formula  symmetry  case  functional  result
BiSbS3  R3m  -3% strain applied along the [1-100] axis  MACE-MPA-0+D3(BJ) (machine-learned potential)  energy difference ΔE with respect to the unstrained lattice 3.391 meV atom⁻¹; uniaxial stress (+ tensile, − compressive) -1.416 GPa
strontium magnesium tungstate  Fm-3m  under biaxial strain of +1.2% in the (001) plane  DFT (r2SCAN)  energy difference ΔE with respect to the unstrained lattice 2.884 meV atom⁻¹; average in-plane stress (σxx + σyy)/2 (tensile > 0) 3.307 GPa